Simulation summary

Compound  Case  Method  Remark  Intrinsic-atomic-orbital (IAO) charge of F (ground state) [e]
Al$_{2}$O$_{3}$ on (110) In$_{0.5}$Ga$_{0.5}$As  added F atom (bonded to 1 Al at 1.79 Å; 2.2 Å into the amorphous Al2O3 from the interface) at an As dangling bond (backed by two Ga and one In) with added F (charge -2; 0.7 Å into the amorphous Al2O3 from the interface) in a stack  HSE06  one small model of the interface; the alloy is an ordered stand-in; the passivant doesn't stay bonded at the defect; the defect has rebonded away from its first site  -0.57
Al2O3 on GaN(0001)  added F atom (bonded to 1 Al at 1.78 Å; 0.5 Å into the amorphous Al2O3 from the interface at the Ga face (0001) of GaN) at an O vacancy with added 2 F (charge 0; 0.7 Å into the amorphous Al2O3 from the interface at the Ga face (0001) of GaN) in a stack  HSE06  one small model of the interface; the glass has partly ordered  -0.50